Simulation summary

revPBE+D3(BJ) predicts that a neutral Si-on-Sn antisite in Sn2GeSiO8 (C2/m) (36-atom cell) has a calculated maximum gap around the Fermi energy of 1.034 eV and a calculated electronic gap between occupied and empty levels of 1.034 eV.